Relaxed structures from a DFT study of these cases:
- a 2-atom Pt cluster on hydroxylated monoclinic HfO2(-111), with 2.3 terminal OH and 2.3 bridging OH per nm²
- a single Pt adatom on hydroxylated monoclinic HfO2(-111), with 2.3 terminal OH and 2.3 bridging OH per nm²
- a 3-atom Pt cluster on hydroxylated monoclinic HfO2(-111), with 2.3 terminal OH and 2.3 bridging OH per nm²
- a 4-atom Pt cluster on hydroxylated monoclinic HfO2(-111), with 2.3 terminal OH and 2.3 bridging OH per nm²
- a 5-atom Pt cluster on hydroxylated monoclinic HfO2(-111), with 2.3 terminal OH and 2.3 bridging OH per nm²
- a 6-atom Pt cluster on hydroxylated monoclinic HfO2(-111), with 2.3 terminal OH and 2.3 bridging OH per nm²

They can include metastable forms and reference structures, such as a clean host or a free molecule. Learned potentials proposed many of the starting structures, and made any amorphous part.

A slab (H12Hf36O78Pt5, net moment 2 μB), relaxed in r2SCAN+rVV10 with the first 45 atoms held:
131
Lattice="11.8704 0 0 -4.9449 11.0328 0 0 0 29.8" pbc="T T F"
H 5.752 0.768 2.002
H 0.146 4.445 2.002
H 6.412 8.123 2.002
O 6.536 0.736 2.554
O 0.931 4.414 2.554
O 7.197 8.091 2.554
H 7.313 2.318 2.788
H 1.708 5.995 2.788
H -3.897 9.673 2.788
O 7.826 3.063 3.194
O 2.221 6.74 3.194
O -3.384 10.418 3.194
O 10.59 0.437 3.717
O 4.985 4.115 3.717
O -0.62 7.792 3.717
O 4.18 0.523 3.891
O -1.425 4.201 3.891
O 4.84 7.878 3.891
O 1.743 1.993 4.308
Hf 9.5 2.306 4.263
O 8.008 5.67 4.308
Hf 3.895 5.984 4.263
O 2.403 9.348 4.308
Hf -1.71 9.662 4.263
Hf 6.26 0.164 4.484
O 8.253 0.694 4.527
Hf 3.756 2.563 4.467
Hf 0.655 3.842 4.484
O 2.648 4.372 4.527
Hf -1.849 6.241 4.467
Hf 6.92 7.519 4.484
O -2.957 8.05 4.527
Hf 4.416 9.918 4.467
Hf 0.508 0.409 4.787
Hf 6.773 4.087 4.787
Hf 1.168 7.764 4.787
O 5.818 2.115 5.187
O 0.212 5.793 5.187
O 6.478 9.47 5.187
O -0.556 2.245 5.378
O 5.71 5.923 5.378
O 0.105 9.6 5.378
O 8.502 3.201 5.728
O 2.897 6.879 5.728
O -2.708 10.556 5.728
O 3.704 2.759 6.436
O -1.896 6.484 6.424
O 4.362 10.139 6.433
O 6.623 0.158 6.81
O 1.018 3.823 6.771
O 7.269 7.519 6.8
O 0.211 0.309 6.937
O 6.466 3.976 6.941
O 0.857 7.656 6.955
Hf 5.506 1.978 7.29
Hf -0.116 5.652 7.286
Hf 6.133 9.35 7.318
Hf -0.272 2.289 7.535
O -1.397 4.093 7.522
O 4.233 0.408 7.607
Hf 5.988 5.97 7.557
O 4.87 7.763 7.595
Hf 0.401 9.65 7.593
O 9.63 1.701 7.713
Hf 8.508 3.515 7.738
O 4.018 5.338 7.67
Hf 2.9 7.147 7.745
Hf -2.688 10.862 7.745
O -1.555 9.035 7.752
Hf 8.392 0.124 8.014
Hf 2.752 3.789 7.981
Hf -2.855 7.472 7.976
O 1.772 1.801 8.342
O 8.027 5.493 8.321
O 2.432 9.142 8.332
O 7.23 1.976 8.541
O 1.608 5.598 8.507
O -3.949 9.332 8.51
O 5.206 10.347 8.846
O 4.55 2.947 8.864
O -1.129 6.555 8.853
O -0.212 2.748 9.539
O 5.992 6.23 9.589
O 0.447 10.018 9.686
O 8.811 3.586 9.884
O 3.22 7.103 9.869
O -2.352 10.925 9.927
O 8.01 0.028 10.092
O 2.44 3.697 10.084
O -3.19 7.352 10.081
Hf 2.166 8.979 10.417
Hf 1.475 1.742 10.472
Hf 7.742 5.381 10.468
O 0.823 7.479 10.63
O 0.251 0.16 10.745
Hf -3.62 9.333 10.746
Hf 7.643 1.961 10.774
Hf 4.524 3.226 10.812
Hf 2.015 5.632 10.8
Hf -1.143 6.911 10.798
O 6.371 8.685 10.78
Hf 5.179 10.634 10.894
O 5.666 1.387 11.023
Hf -1.254 3.534 11.035
O 6.536 3.775 10.987
O 0.038 5.146 11.014
Hf 5 7.173 11.091
O 4.015 8.985 11.13
Hf -0.666 10.894 11.119
O 9.707 1.665 11.267
O 4.11 5.177 11.411
O -1.615 8.898 11.42
O 3.241 1.728 11.561
O -2.362 5.345 11.564
O 0.389 2.666 12.104
O 6.707 6.328 12.127
H 0.895 3.338 12.598
O 7.724 1.859 12.927
O 1.917 4.953 12.919
H 6.548 5.716 12.851
O -3.902 9.648 12.876
O -0.082 10.588 13.112
H 2.796 4.655 13.188
Pt 2.093 7.007 13.214
Pt 1.691 9.493 13.198
Pt 8.665 0.057 13.447
H 6.905 1.949 13.425
H -3.362 9.173 13.514
Pt 6.03 10.105 13.466
Pt 4.001 8.597 13.772
H -0.68 10.199 13.758

A slab (H12Hf36O78Pt5), relaxed in PBEsol with the first 45 atoms held:
131
Lattice="11.8704 0 0 -4.9449 11.0328 0 0 0 29.8" pbc="T T F"
H 5.752 0.768 2.002
H 0.146 4.445 2.002
H 6.412 8.123 2.002
O 6.536 0.736 2.554
O 0.931 4.414 2.554
O 7.197 8.091 2.554
H 7.313 2.318 2.788
H 1.708 5.995 2.788
H -3.897 9.673 2.788
O 7.826 3.063 3.194
O 2.221 6.74 3.194
O -3.384 10.418 3.194
O 10.59 0.437 3.717
O 4.985 4.115 3.717
O -0.62 7.792 3.717
O 4.18 0.523 3.891
O -1.425 4.201 3.891
O 4.84 7.878 3.891
O 1.743 1.993 4.308
Hf 9.5 2.306 4.263
O 8.008 5.67 4.308
Hf 3.895 5.984 4.263
O 2.403 9.348 4.308
Hf -1.71 9.662 4.263
Hf 6.26 0.164 4.484
O 8.253 0.694 4.527
Hf 3.756 2.563 4.467
Hf 0.655 3.842 4.484
O 2.648 4.372 4.527
Hf -1.849 6.241 4.467
Hf 6.92 7.519 4.484
O -2.957 8.05 4.527
Hf 4.416 9.918 4.467
Hf 0.508 0.409 4.787
Hf 6.773 4.087 4.787
Hf 1.168 7.764 4.787
O 5.818 2.115 5.187
O 0.212 5.793 5.187
O 6.478 9.47 5.187
O -0.556 2.245 5.378
O 5.71 5.923 5.378
O 0.105 9.6 5.378
O 8.502 3.201 5.728
O 2.897 6.879 5.728
O -2.708 10.556 5.728
O 3.704 2.786 6.436
O -1.891 6.476 6.428
O 4.355 10.13 6.433
O 6.632 0.159 6.804
O 1.012 3.828 6.783
O 7.27 7.504 6.807
O 0.212 0.308 6.937
O 6.471 3.978 6.947
O 0.876 7.664 6.949
Hf 5.502 1.976 7.287
Hf -0.111 5.645 7.283
Hf 6.132 9.333 7.299
Hf 0.407 9.655 7.545
O 4.221 0.417 7.56
Hf -0.272 2.29 7.551
O -1.394 4.094 7.557
Hf 5.991 5.963 7.585
O 4.874 7.749 7.609
O 9.63 1.69 7.697
Hf 8.499 3.49 7.741
O 4.014 5.348 7.691
O -1.559 9.041 7.72
Hf -2.696 10.867 7.73
Hf 2.9 7.157 7.758
Hf 8.397 0.13 8.038
Hf 2.745 3.802 8
Hf -2.843 7.478 7.974
O 8.051 5.481 8.334
O 1.756 1.812 8.35
O 2.427 9.157 8.386
O 7.221 1.964 8.541
O 1.607 5.611 8.519
O -3.943 9.319 8.491
O 5.192 10.29 8.827
O 4.522 2.952 8.86
O -1.08 6.611 8.854
O -0.298 2.647 9.578
O 6.003 6.163 9.626
O 0.422 10.028 9.585
O 8.812 3.55 9.893
O 3.182 7.123 9.894
O -2.34 10.9 9.882
O 2.387 3.678 10.117
O -3.18 7.354 10.086
O 8.171 0.111 10.151
Hf 1.456 1.71 10.471
Hf 7.757 5.354 10.451
Hf 2.125 9.02 10.474
O 0.225 0.118 10.63
Hf -3.582 9.343 10.702
Hf 4.475 3.177 10.81
Hf -1.118 6.908 10.799
O 6.373 8.631 10.755
O 5.622 1.381 10.905
Hf 7.593 1.981 10.885
Hf 2.03 5.656 10.853
O 0.868 7.495 10.861
Hf 5.248 10.398 10.889
O 0.055 5.13 10.974
Hf -1.271 3.59 11.063
O 6.514 3.775 11.063
Hf -0.63 10.837 11.056
Hf 4.936 7.101 11.159
O 3.945 8.943 11.283
O 4.053 5.124 11.384
O -1.578 8.905 11.414
O -2.35 5.399 11.542
O 3.245 1.654 11.552
O 9.436 2.207 11.963
O 0.324 2.556 12.104
O 1.037 9.995 12.156
O 6.689 6.119 12.276
H 6.374 5.244 12.587
H -0.029 1.852 12.7
O -3.561 10.11 12.708
H 6.771 0.468 12.835
O 7.369 1.255 12.859
H 1.057 9.317 12.864
O 1.775 5.794 12.964
Pt 9.317 0.509 13.147
H -2.939 9.674 13.318
Pt 3.082 7.267 13.405
Pt 6.384 10.009 13.489
H 1.87 5.049 13.581
Pt 5.69 7.556 13.625
Pt 4.144 9.387 14.41

A slab (H12Hf36O78Pt5), relaxed in rev-vdW-DF2 with the first 45 atoms held:
131
Lattice="11.8704 0 0 -4.9449 11.0328 0 0 0 29.8" pbc="T T F"
H 5.752 0.768 2.002
H 0.146 4.445 2.002
H 6.412 8.123 2.002
O 6.536 0.736 2.554
O 0.931 4.414 2.554
O 7.197 8.091 2.554
H 7.313 2.318 2.788
H 1.708 5.995 2.788
H -3.897 9.673 2.788
O 7.826 3.063 3.194
O 2.221 6.74 3.194
O -3.384 10.418 3.194
O 10.59 0.437 3.717
O 4.985 4.115 3.717
O -0.62 7.792 3.717
O 4.18 0.523 3.891
O -1.425 4.201 3.891
O 4.84 7.878 3.891
O 1.743 1.993 4.308
Hf 9.5 2.306 4.263
O 8.008 5.67 4.308
Hf 3.895 5.984 4.263
O 2.403 9.348 4.308
Hf -1.71 9.662 4.263
Hf 6.26 0.164 4.484
O 8.253 0.694 4.527
Hf 3.756 2.563 4.467
Hf 0.655 3.842 4.484
O 2.648 4.372 4.527
Hf -1.849 6.241 4.467
Hf 6.92 7.519 4.484
O -2.957 8.05 4.527
Hf 4.416 9.918 4.467
Hf 0.508 0.409 4.787
Hf 6.773 4.087 4.787
Hf 1.168 7.764 4.787
O 5.818 2.115 5.187
O 0.212 5.793 5.187
O 6.478 9.47 5.187
O -0.556 2.245 5.378
O 5.71 5.923 5.378
O 0.105 9.6 5.378
O 8.502 3.201 5.728
O 2.897 6.879 5.728
O -2.708 10.556 5.728
O 3.702 2.785 6.448
O -1.899 6.474 6.445
O 4.354 10.13 6.449
O 6.634 0.158 6.814
O 1.019 3.83 6.797
O 7.275 7.51 6.827
O 0.207 0.301 6.958
O 6.47 3.976 6.966
O 0.865 7.653 6.963
Hf 5.501 1.978 7.304
Hf -0.111 5.653 7.306
Hf 6.13 9.344 7.337
O 4.22 0.413 7.578
Hf -0.267 2.286 7.566
O -1.395 4.093 7.576
Hf 5.994 5.966 7.617
O 4.871 7.755 7.627
Hf 0.404 9.647 7.568
O 9.63 1.684 7.726
O 4.021 5.341 7.714
O -1.566 9.031 7.73
Hf 8.503 3.491 7.757
Hf 2.901 7.155 7.777
Hf -2.695 10.854 7.753
Hf 2.749 3.791 8.024
Hf -2.848 7.468 8.013
Hf 8.389 0.107 8.056
O 1.772 1.799 8.371
O 8.052 5.476 8.367
O 2.419 9.145 8.394
O -3.956 9.315 8.548
O 7.22 1.96 8.574
O 1.612 5.611 8.556
O 4.531 2.934 8.899
O -1.078 6.611 8.897
O 5.183 10.295 8.897
O -0.247 2.672 9.592
O 0.4 10.008 9.618
O 6.008 6.207 9.664
O 8.822 3.546 9.937
O 3.204 7.142 9.942
O -2.334 10.896 9.929
O -3.18 7.342 10.147
O 8.051 0.036 10.163
O 2.405 3.667 10.153
Hf 1.492 1.701 10.51
Hf 7.757 5.362 10.502
Hf 2.139 9.03 10.518
O 0.227 0.139 10.738
Hf -3.604 9.341 10.777
Hf 7.607 1.956 10.856
Hf 4.486 3.182 10.861
O 0.057 5.085 10.947
Hf 2.035 5.647 10.883
Hf -1.113 6.884 10.862
O 0.871 7.472 10.916
O 6.359 8.673 10.871
O 5.641 1.377 10.999
O 6.516 3.773 11.042
Hf 5.189 10.535 10.983
Hf -1.245 3.529 11.091
Hf -0.61 10.807 11.129
Hf 4.951 7.147 11.231
O 4.061 5.132 11.443
O 3.941 8.987 11.394
O 9.66 1.717 11.546
O -1.587 8.892 11.493
O 3.253 1.642 11.636
O -2.337 5.34 11.624
O 0.376 2.599 12.187
O 1.06 9.975 12.188
O 6.708 6.123 12.318
H 6.406 5.258 12.66
H 0.096 1.894 12.808
O -3.64 10.01 12.831
O 7.537 1.735 12.972
O 1.727 5.715 13.005
H 1.162 9.398 12.971
Pt 9.197 0.44 13.347
H 6.718 1.357 13.333
H -3.013 9.579 13.438
Pt 2.974 7.231 13.544
H 1.787 4.948 13.601
Pt 6.295 9.935 13.659
Pt 5.571 7.481 13.791
Pt 4.048 9.326 14.627

A slab (H12Hf36O78Pt5), relaxed in PBEsol with the first 45 atoms held:
131
Lattice="11.8704 0 0 -4.9449 11.0328 0 0 0 29.8" pbc="T T F"
H 5.752 0.768 2.002
H 0.146 4.445 2.002
H 6.412 8.123 2.002
O 6.536 0.736 2.554
O 0.931 4.414 2.554
O 7.197 8.091 2.554
H 7.313 2.318 2.788
H 1.708 5.995 2.788
H -3.897 9.673 2.788
O 7.826 3.063 3.194
O 2.221 6.74 3.194
O -3.384 10.418 3.194
O 10.59 0.437 3.717
O 4.985 4.115 3.717
O -0.62 7.792 3.717
O 4.18 0.523 3.891
O -1.425 4.201 3.891
O 4.84 7.878 3.891
O 1.743 1.993 4.308
Hf 9.5 2.306 4.263
O 8.008 5.67 4.308
Hf 3.895 5.984 4.263
O 2.403 9.348 4.308
Hf -1.71 9.662 4.263
Hf 6.26 0.164 4.484
O 8.253 0.694 4.527
Hf 3.756 2.563 4.467
Hf 0.655 3.842 4.484
O 2.648 4.372 4.527
Hf -1.849 6.241 4.467
Hf 6.92 7.519 4.484
O -2.957 8.05 4.527
Hf 4.416 9.918 4.467
Hf 0.508 0.409 4.787
Hf 6.773 4.087 4.787
Hf 1.168 7.764 4.787
O 5.818 2.115 5.187
O 0.212 5.793 5.187
O 6.478 9.47 5.187
O -0.556 2.245 5.378
O 5.71 5.923 5.378
O 0.105 9.6 5.378
O 8.502 3.201 5.728
O 2.897 6.879 5.728
O -2.708 10.556 5.728
O 3.714 2.799 6.428
O -1.911 6.452 6.432
O 4.364 10.142 6.436
O 6.617 0.151 6.783
O 1.004 3.827 6.807
O 7.292 7.514 6.803
O 0.205 0.301 6.947
O 6.48 3.986 6.949
O 0.872 7.664 6.937
Hf 5.494 1.968 7.283
Hf -0.135 5.657 7.3
Hf 6.162 9.332 7.288
Hf 6.011 5.979 7.545
O 4.21 0.417 7.555
Hf -0.275 2.287 7.585
O -1.392 4.072 7.609
O 4.881 7.773 7.559
Hf 0.388 9.646 7.551
O 9.619 1.672 7.691
O 4.045 5.364 7.719
Hf 2.909 7.19 7.73
O -1.581 9.046 7.697
Hf -2.711 10.846 7.742
Hf 8.504 3.48 7.757
Hf 8.349 0.126 7.999
Hf 2.762 3.801 7.974
Hf -2.814 7.486 8.037
O 1.785 1.805 8.333
O 2.417 9.168 8.349
O 8.032 5.481 8.385
O 7.212 1.934 8.519
O 1.662 5.642 8.491
O -3.989 9.321 8.54
O -1.075 6.613 8.827
O 4.524 2.934 8.853
O 5.182 10.309 8.86
O -0.263 2.487 9.624
O 6.026 6.351 9.584
O 0.363 10.005 9.575
O 8.787 3.448 9.893
O 3.267 7.223 9.881
O -2.398 10.907 9.889
O 7.992 0.002 10.117
O 2.424 3.678 10.085
O -3.043 7.466 10.149
Hf 1.491 1.679 10.45
Hf 7.731 5.345 10.471
Hf 2.118 9.067 10.469
O 0.886 7.476 10.624
Hf 2.022 5.668 10.7
Hf 4.487 3.233 10.798
O 0.107 4.956 10.755
Hf 5.134 10.535 10.81
Hf 7.634 1.981 10.851
O 6.471 3.819 10.852
Hf -1.018 6.725 10.89
O 6.281 8.738 10.903
Hf -3.619 9.338 10.881
O 5.659 1.453 10.97
O 0.248 0.1 11.059
Hf 4.976 7.159 11.057
Hf -0.61 10.947 11.06
Hf -1.33 3.427 11.158
O -2.32 5.269 11.282
O 9.657 1.449 11.383
O 4.026 5.228 11.413
O 3.255 1.721 11.54
O 3.905 9.01 11.552
O -1.774 9.561 11.954
O 0.984 9.912 12.102
O 6.649 6.322 12.153
O 0.421 2.445 12.277
H 0.106 1.569 12.585
O 2.039 6.436 12.706
H 0.63 9.206 12.695
H 7.424 7.843 12.836
H 6.683 5.65 12.866
O -3.846 8.629 12.859
O 7.367 2.134 12.958
Pt -1.9 7.868 13.145
H 2.647 5.985 13.319
Pt 8.682 3.595 13.401
Pt 0.111 6.336 13.485
H 7.419 1.399 13.592
Pt -0.579 3.884 13.622
Pt -2.129 5.714 14.405

A slab (H12Hf36O78Pt5), relaxed in rev-vdW-DF2 with the first 45 atoms held:
131
Lattice="11.8704 0 0 -4.9449 11.0328 0 0 0 29.8" pbc="T T F"
H 5.752 0.768 2.002
H 0.146 4.445 2.002
H 6.412 8.123 2.002
O 6.536 0.736 2.554
O 0.931 4.414 2.554
O 7.197 8.091 2.554
H 7.313 2.318 2.788
H 1.708 5.995 2.788
H -3.897 9.673 2.788
O 7.826 3.063 3.194
O 2.221 6.74 3.194
O -3.384 10.418 3.194
O 10.59 0.437 3.717
O 4.985 4.115 3.717
O -0.62 7.792 3.717
O 4.18 0.523 3.891
O -1.425 4.201 3.891
O 4.84 7.878 3.891
O 1.743 1.993 4.308
Hf 9.5 2.306 4.263
O 8.008 5.67 4.308
Hf 3.895 5.984 4.263
O 2.403 9.348 4.308
Hf -1.71 9.662 4.263
Hf 6.26 0.164 4.484
O 8.253 0.694 4.527
Hf 3.756 2.563 4.467
Hf 0.655 3.842 4.484
O 2.648 4.372 4.527
Hf -1.849 6.241 4.467
Hf 6.92 7.519 4.484
O -2.957 8.05 4.527
Hf 4.416 9.918 4.467
Hf 0.508 0.409 4.787
Hf 6.773 4.087 4.787
Hf 1.168 7.764 4.787
O 5.818 2.115 5.187
O 0.212 5.793 5.187
O 6.478 9.47 5.187
O -0.556 2.245 5.378
O 5.71 5.923 5.378
O 0.105 9.6 5.378
O 8.502 3.201 5.728
O 2.897 6.879 5.728
O -2.708 10.556 5.728
O 3.709 2.797 6.445
O -1.91 6.453 6.449
O 4.364 10.141 6.449
O 6.627 0.153 6.798
O 1.011 3.833 6.827
O 7.297 7.514 6.814
O 0.207 0.3 6.967
O 6.473 3.978 6.964
O 0.87 7.658 6.958
Hf 5.498 1.977 7.307
Hf -0.132 5.667 7.336
Hf 6.163 9.335 7.304
O 4.213 0.416 7.575
Hf -0.269 2.29 7.618
O -1.391 4.079 7.631
Hf 6.012 5.971 7.571
O 4.883 7.769 7.581
Hf 0.396 9.642 7.567
O 9.628 1.666 7.716
O 4.043 5.355 7.732
O -1.577 9.04 7.726
Hf 8.508 3.479 7.778
Hf 2.914 7.178 7.753
Hf -2.704 10.848 7.758
Hf 8.357 0.116 8.027
Hf 2.761 3.792 8.014
Hf -2.819 7.464 8.055
O 1.791 1.8 8.367
O 8.029 5.468 8.398
O 2.435 9.156 8.373
O 1.653 5.638 8.547
O 7.221 1.936 8.557
O -3.987 9.317 8.575
O 4.531 2.937 8.896
O -1.076 6.621 8.894
O 5.194 10.293 8.9
O 6.011 6.331 9.621
O 0.414 10.025 9.594
O -0.252 2.531 9.666
O 8.815 3.467 9.945
O 3.277 7.22 9.93
O -2.383 10.902 9.937
O 2.43 3.666 10.148
O -3.15 7.396 10.163
O 3.069 11.026 10.155
Hf 1.498 1.685 10.504
Hf 7.75 5.355 10.523
Hf 2.158 9.059 10.511
O 0.895 7.496 10.739
Hf 2.01 5.665 10.778
Hf 7.648 1.975 10.892
Hf 4.499 3.209 10.862
O 6.481 3.8 10.921
O 0.101 4.999 10.868
Hf -3.599 9.314 10.855
Hf 5.151 10.54 10.864
O 0.256 0.097 11.046
O 5.669 1.411 10.951
Hf -1.066 6.86 10.975
O 6.306 8.734 10.999
Hf 5 7.133 11.131
Hf -0.577 10.889 11.092
Hf -1.307 3.474 11.233
O -2.313 5.315 11.389
O 9.669 1.456 11.453
O 4.025 5.215 11.492
O 3.275 1.665 11.623
O 3.919 9.001 11.636
O -1.548 9.085 11.563
O 6.671 6.308 12.198
O 1.041 9.958 12.186
O 0.446 2.443 12.322
H 0.139 1.577 12.657
O 1.978 6.335 12.833
H 0.76 9.254 12.809
O 7.343 2.047 13.013
H 6.764 5.71 12.968
O -3.674 9.062 12.971
Pt -1.986 7.8 13.336
H 7.385 8.635 13.295
H 2.603 5.895 13.438
Pt 8.58 3.582 13.534
H 7.449 1.281 13.604
Pt 0.045 6.257 13.662
Pt -0.678 3.807 13.792
Pt -2.205 5.659 14.624

A slab (H12Hf36O78Pt6), relaxed in r2SCAN+rVV10 with the first 45 atoms held:
132
Lattice="11.8704 0 0 -4.9449 11.0328 0 0 0 29.8" pbc="T T F"
H 5.752 0.768 2.002
H 0.146 4.445 2.002
H 6.412 8.123 2.002
O 6.536 0.736 2.554
O 0.931 4.414 2.554
O 7.197 8.091 2.554
H 7.313 2.318 2.788
H 1.708 5.995 2.788
H -3.897 9.673 2.788
O 7.826 3.063 3.194
O 2.221 6.74 3.194
O -3.384 10.418 3.194
O 10.59 0.437 3.717
O 4.985 4.115 3.717
O -0.62 7.792 3.717
O 4.18 0.523 3.891
O -1.425 4.201 3.891
O 4.84 7.878 3.891
O 1.743 1.993 4.308
Hf 9.5 2.306 4.263
O 8.008 5.67 4.308
Hf 3.895 5.984 4.263
O 2.403 9.348 4.308
Hf -1.71 9.662 4.263
Hf 6.26 0.164 4.484
O 8.253 0.694 4.527
Hf 3.756 2.563 4.467
Hf 0.655 3.842 4.484
O 2.648 4.372 4.527
Hf -1.849 6.241 4.467
Hf 6.92 7.519 4.484
O -2.957 8.05 4.527
Hf 4.416 9.918 4.467
Hf 0.508 0.409 4.787
Hf 6.773 4.087 4.787
Hf 1.168 7.764 4.787
O 5.818 2.115 5.187
O 0.212 5.793 5.187
O 6.478 9.47 5.187
O -0.556 2.245 5.378
O 5.71 5.923 5.378
O 0.105 9.6 5.378
O 8.502 3.201 5.728
O 2.897 6.879 5.728
O -2.708 10.556 5.728
O 3.7 2.755 6.429
O -1.904 6.458 6.434
O 4.367 10.142 6.434
O 6.625 0.155 6.804
O 1.005 3.846 6.788
O 7.276 7.516 6.799
O 6.475 3.97 6.942
O 0.864 7.652 6.94
O 0.194 0.299 6.957
Hf 5.494 1.966 7.284
Hf -0.124 5.668 7.282
Hf 6.158 9.339 7.316
Hf 5.993 5.956 7.545
O 4.231 0.413 7.604
Hf -0.266 2.285 7.582
O -1.391 4.096 7.578
O 4.886 7.754 7.57
Hf 0.381 9.637 7.564
Hf 8.526 3.512 7.744
O 4.01 5.355 7.674
Hf 2.921 7.187 7.734
O -1.588 9.041 7.675
O 9.633 1.675 7.754
Hf -2.705 10.864 7.768
Hf 8.384 0.075 8.013
Hf 2.753 3.782 7.96
Hf -2.858 7.496 8
O 1.763 1.817 8.342
O 8.03 5.492 8.332
O 2.419 9.153 8.34
O 7.239 1.948 8.535
O 1.624 5.644 8.531
O -3.962 9.319 8.536
O 4.558 3.006 8.822
O -1.062 6.669 8.846
O 5.121 10.209 8.871
O -0.241 2.68 9.592
O 5.962 6.184 9.587
O 0.363 9.828 9.608
O 8.788 3.599 9.913
O 3.231 7.214 9.878
O -2.329 10.937 9.888
O 2.444 3.683 10.057
O -3.201 7.354 10.092
O 3.082 10.966 10.165
Hf 1.458 1.72 10.54
Hf 7.752 5.394 10.486
Hf 2.097 9.032 10.485
O 0.16 0.137 10.59
O 5.572 1.396 10.732
Hf 7.532 1.972 10.672
Hf 2.002 5.647 10.678
Hf 4.505 3.259 10.774
O 0.028 5.108 10.819
Hf -1.115 6.911 10.8
O 6.283 8.711 10.809
Hf -3.599 9.362 10.87
Hf 5.194 10.525 10.891
O 6.5 3.774 11
O 0.929 7.431 11.022
Hf -1.256 3.551 11.105
Hf 5.023 7.106 11.104
Hf -0.632 10.829 11.12
O 9.628 1.629 11.157
O -1.53 8.867 11.35
O 3.99 5.261 11.449
O -2.335 5.389 11.58
O 3.313 1.842 11.655
O 3.834 8.793 11.695
O 0.454 2.79 12.102
O 6.653 6.259 12.117
O 1.107 10.034 12.106
H 7.205 6.939 12.587
H 1.641 10.709 12.564
O 7.402 1.438 12.74
H 1.226 4.046 12.681
O 1.725 4.922 12.784
O 8.118 8.257 12.801
Pt 2.341 0.327 12.885
Pt 9.496 1.508 13.207
H 2.57 4.737 13.21
H -2.884 8.215 13.221
H 6.883 1.941 13.375
Pt 4.625 9.691 13.39
Pt 7.286 10.008 13.505
Pt 0.019 1.502 13.628
Pt 10.4 0.22 15.206

A slab (H12Hf36O78Pt6, net moment 2 μB), relaxed in r2SCAN+rVV10 with the first 45 atoms held:
132
Lattice="11.8704 0 0 -4.9449 11.0328 0 0 0 29.8" pbc="T T F"
H 5.752 0.768 2.002
H 0.146 4.445 2.002
H 6.412 8.123 2.002
O 6.536 0.736 2.554
O 0.931 4.414 2.554
O 7.197 8.091 2.554
H 7.313 2.318 2.788
H 1.708 5.995 2.788
H -3.897 9.673 2.788
O 7.826 3.063 3.194
O 2.221 6.74 3.194
O -3.384 10.418 3.194
O 10.59 0.437 3.717
O 4.985 4.115 3.717
O -0.62 7.792 3.717
O 4.18 0.523 3.891
O -1.425 4.201 3.891
O 4.84 7.878 3.891
O 1.743 1.993 4.308
Hf 9.5 2.306 4.263
O 8.008 5.67 4.308
Hf 3.895 5.984 4.263
O 2.403 9.348 4.308
Hf -1.71 9.662 4.263
Hf 6.26 0.164 4.484
O 8.253 0.694 4.527
Hf 3.756 2.563 4.467
Hf 0.655 3.842 4.484
O 2.648 4.372 4.527
Hf -1.849 6.241 4.467
Hf 6.92 7.519 4.484
O -2.957 8.05 4.527
Hf 4.416 9.918 4.467
Hf 0.508 0.409 4.787
Hf 6.773 4.087 4.787
Hf 1.168 7.764 4.787
O 5.818 2.115 5.187
O 0.212 5.793 5.187
O 6.478 9.47 5.187
O -0.556 2.245 5.378
O 5.71 5.923 5.378
O 0.105 9.6 5.378
O 8.502 3.201 5.728
O 2.897 6.879 5.728
O -2.708 10.556 5.728
O 3.707 2.779 6.435
O -1.898 6.47 6.43
O 4.36 10.126 6.44
O 6.628 0.158 6.8
O 1.016 3.831 6.783
O 7.266 7.513 6.804
O 0.203 0.3 6.943
O 0.863 7.653 6.941
O 6.473 3.978 6.951
Hf 5.498 1.977 7.289
Hf -0.112 5.656 7.291
Hf 6.134 9.343 7.325
Hf -0.266 2.283 7.54
Hf 0.395 9.643 7.539
O 4.222 0.415 7.573
O -1.39 4.096 7.559
Hf 5.992 5.965 7.587
O 4.877 7.758 7.624
O 9.629 1.688 7.706
Hf 8.515 3.505 7.736
O 4.021 5.346 7.693
Hf 2.906 7.159 7.75
O -1.575 9.039 7.696
Hf -2.696 10.859 7.741
Hf 8.389 0.108 8.018
Hf 2.75 3.79 7.996
Hf -2.851 7.478 7.98
O 1.775 1.797 8.339
O 8.051 5.49 8.327
O 2.421 9.141 8.349
O 7.232 1.963 8.539
O 1.623 5.623 8.517
O -3.962 9.314 8.515
O -1.077 6.648 8.848
O 4.542 2.954 8.859
O 5.186 10.313 8.885
O -0.233 2.663 9.541
O 6.017 6.201 9.627
O 0.394 9.973 9.571
O 8.8 3.583 9.886
O 3.187 7.165 9.904
O -2.365 10.886 9.899
O 8.007 0.002 10.101
O 2.407 3.663 10.098
O -3.184 7.339 10.107
Hf 1.469 1.711 10.491
Hf 7.767 5.364 10.458
Hf 2.137 9.037 10.46
Hf 7.612 1.949 10.75
O 0.232 0.124 10.777
Hf 4.492 3.18 10.813
O 0.038 5.095 10.803
Hf 2.015 5.64 10.813
Hf -1.106 6.886 10.806
O 6.338 8.689 10.846
Hf -3.613 9.328 10.754
O 5.632 1.364 10.891
O 0.882 7.477 10.927
Hf 5.17 10.585 10.937
Hf -1.238 3.514 11.027
O 6.533 3.759 11.047
Hf -0.625 10.816 11.044
Hf 4.935 7.166 11.131
O 9.662 1.665 11.291
O 4.068 5.135 11.332
O -1.568 8.896 11.417
O 3.925 9.017 11.369
O 3.255 1.648 11.568
O -2.323 5.342 11.564
O 0.389 2.664 12.077
O 1.024 9.988 12.152
O 6.721 6.13 12.271
H 6.413 5.264 12.584
O 7.509 1.366 12.8
H 0.928 9.294 12.818
O -3.657 9.727 12.829
H 0.134 2.08 12.9
O 1.698 5.588 12.914
H 6.718 0.843 12.98
H 1.625 4.782 13.437
H -2.981 9.341 13.394
Pt 9.17 0.347 13.529
Pt 3.179 6.865 13.48
Pt 5.651 7.447 13.648
Pt 6.325 9.877 13.753
Pt 4.009 9.07 14.494
Pt 11.288 1.232 14.562
